Calculated properties

MACE-MPA-0 (machine-learned potential) gives HfSiC2 in P63mc (remark: doubtful: it relaxed to a cell whose proportions differ from the given one's by over 8%) a Voigt–Reuss–Hill shear modulus of 49.84 GPa, an isotropic Young's modulus in the Voigt–Reuss–Hill (VRH) scheme of 135.0 GPa, a second-order elastic constant C11 of 250.7 GPa, a second-order elastic constant C12 of 161.2 GPa, a second-order elastic constant C13 of 95.87 GPa and a second-order elastic constant C33 of 208.4 GPa. SevenNet-l3i5 (machine-learned potential) predicts that monoclinic Ba2As2O5 in No. 14 has a Voigt–Reuss–Hill shear modulus of 19.36 GPa, an isotropic Young's modulus in the Voigt–Reuss–Hill (VRH) scheme of 49.37 GPa, a Poisson's ratio (Voigt–Reuss–Hill average) of 0.275, a polycrystalline longitudinal elastic wave velocity v_l of 3.541 km s⁻¹, an aggregate shear-wave velocity V_S of 1.972 km s⁻¹ and an elastic-constant Debye temperature T_D of 246.3 K. PET-OMAD-S+D3(BJ) (machine-learned potential) gives rhombohedral InGa3AlSb5 in No. 160 a Voigt–Reuss–Hill shear modulus of 24.34 GPa, an isotropic Young's modulus in the Voigt–Reuss–Hill (VRH) scheme of 63.08 GPa, a Poisson's ratio (Voigt–Reuss–Hill average) of 0.296, an empirically predicted hardness H_V of 3.675 GPa, a polycrystalline longitudinal elastic wave velocity v_l of 3.894 km s⁻¹ and an aggregate shear-wave velocity V_S of 2.096 km s⁻¹. SevenNet-0 (machine-learned potential) gives tetragonal Pb2ZrSnO6 in No. 123 a Voigt–Reuss–Hill shear modulus of 74.26 GPa, an isotropic Young's modulus in the Voigt–Reuss–Hill (VRH) scheme of 192.1 GPa, a second-order elastic constant C11 of 251.2 GPa, a second-order elastic constant C12 of 127.7 GPa, a second-order elastic constant C13 of 89.16 GPa and a second-order elastic constant C33 of 282.6 GPa. LDA predicts that trigonal Zn2PBr in No. 156 has a Voigt–Reuss–Hill shear modulus of 15.74 GPa, an isotropic Young's modulus in the Voigt–Reuss–Hill (VRH) scheme of 42.42 GPa, a second-order elastic constant C11 of 100.2 GPa, a second-order elastic constant C12 of 57.86 GPa, a second-order elastic constant C13 of 16.60 GPa and a second-order elastic constant C33 of 63.75 GPa. r²SCAN gives trigonal HgMg3S2Se2 in No. 156 a Voigt–Reuss–Hill shear modulus of 17.21 GPa, an isotropic Young's modulus in the Voigt–Reuss–Hill (VRH) scheme of 46.67 GPa, a second-order elastic constant C11 of 78.62 GPa, a second-order elastic constant C12 of 45.56 GPa and a second-order elastic constant C13 of 36.74 GPa. MACE-MPA-0 (machine-learned potential) gives rhombohedral Hf2ZrNbO8 in No. 160 a Voigt–Reuss–Hill shear modulus of 95.12 GPa, an isotropic Young's modulus in the Voigt–Reuss–Hill (VRH) scheme of 254.3 GPa, a second-order elastic constant C11 of 386.6 GPa, a second-order elastic constant C12 of 167.1 GPa, a second-order elastic constant C13 of 226.6 GPa and a second-order elastic constant C33 of 319.8 GPa. PET-OMAD-S (machine-learned potential) predicts that L12 Cu3Pt has a Voigt–Reuss–Hill shear modulus of 59.74 GPa, an isotropic Young's modulus in the Voigt–Reuss–Hill (VRH) scheme of 161.8 GPa, a second-order elastic constant C11 of 226.7 GPa, a second-order elastic constant C12 of 163.5 GPa, a second-order elastic constant C44 of 91.40 GPa and a Poisson's ratio (Voigt–Reuss–Hill average) of 0.354.